Simulation summary

Q: What does optB88-vdW give for Al7P3As4 (R3m)?
A: The calculated widest band gap in the vicinity of the Fermi level is 1.594 eV and the calculated energy separation between the highest filled and lowest empty states is 1.594 eV.